DFT results

Calculations on As$_{3}$B$_{7}$P$_{2}$Sb$_{2}$ [#160] ((11$\bar{2}$0) plane strained biaxially by +2.4%) with r²SCAN yield a min. optical phonon freq. at Γ (imag. as negative) of 65.06 cm⁻¹.
With PET-OMat-S+D3(BJ) (machine-learned potential), we obtain for Al$_{7}$As$_{5}$Bi$_{3}$In [#160] a min. optical phonon freq. at Γ (imag. as negative) of 21.55 cm⁻¹.
Calculations on O$_{3}$S [#14] ((010) plane strained biaxially by +1%) with r2SCAN+D3(BJ) yield a min. optical phonon freq. at Γ (imag. as negative) of 44.85 cm⁻¹.
With r²SCAN, we obtain for F$_{4}$O$_{2}$OsRb$_{2}$ [#12] (under +1.5% shear between [010] and [100]) a min. optical phonon freq. at Γ (imag. as negative) of 69.54 cm⁻¹, a one-third of the trace of the high-frequency dielectric tensor of 2.546 and a mean long-wavelength refractive index of 1.595.
Calculations on AlRh$_{2}$Si$_{2}$ [#164] (same cell size and shape as Ni$_{2}$AlSi$_{2}$) with HISS yield a min. optical phonon freq. at Γ (imag. as negative) of 210.9 cm⁻¹.
Calculations on Ga$_{2}$OTi$_{6}$ [#164] with N12 yield a min. optical phonon freq. at Γ (imag. as negative) of 56.91 cm⁻¹.
Calculations on orthorhombic O$_{3}$W [#60] with HSE06 yield a min. optical phonon freq. at Γ (imag. as negative) of 40.97 cm⁻¹.
With HSE06, we obtain for ReB2-type B$_{2}$Ru ([0001] axis strained uniaxially by +1%) a min. optical phonon freq. at Γ (imag. as negative) of 180.8 cm⁻¹.